When Sc6Zn23Si (space group Fm-3m) is calculated with r2SCAN, the interband ε2 at 3 eV is 18 and the interband ε2 at 5 eV is 8.6.

We ran r2SCAN on Zr4N3 (space group C2/m) and found that its interband ε2 at 3 eV is 10 and its interband ε2 at 5 eV is 4.6.

When ZnPt6Ba2B (space group R-3m) is calculated with r2SCAN, the interband ε2 at 3 eV is 13 and the interband ε2 at 5 eV is 5.8.

We ran r2SCAN on In3AgRh2Mg3 (space group P-62m) and found that its interband ε2 at 3 eV is 18 and its interband ε2 at 5 eV is 7.5.

We ran r2SCAN on Co3LaSi2 (space group P6/mmm) and found that its interband ε2 at 0.5 eV is 36, its interband ε2 at 0.75 eV is 50, its interband ε2 at 1 eV is 34, its interband ε2 at 1.25 eV is 23, its interband ε2 at 1.5 eV is 19 and its interband ε2 at 2 eV is 13.

We ran r2SCAN on SnPt3Y (space group I4mm) and found that its interband ε2 at 0.5 eV is 55, its interband ε2 at 0.75 eV is 32, its interband ε2 at 1 eV is 22, its interband ε2 at 1.25 eV is 26, its interband ε2 at 1.5 eV is 28 and its interband ε2 at 2 eV is 22.

When In9Mg3Sr (space group C2/m) is calculated with r2SCAN, the interband ε2 at 0.5 eV is 164, the interband ε2 at 0.75 eV is 99, the interband ε2 at 1 eV is 59, the interband ε2 at 1.25 eV is 43, the interband ε2 at 1.5 eV is 34 and the interband ε2 at 2 eV is 25.

We ran r2SCAN on Al3Ta5C (space group P63/mcm) and found that its interband ε2 at 0.5 eV is 63, its interband ε2 at 0.75 eV is 48, its interband ε2 at 1 eV is 35, its interband ε2 at 1.25 eV is 33, its interband ε2 at 1.5 eV is 26 and its interband ε2 at 2 eV is 24.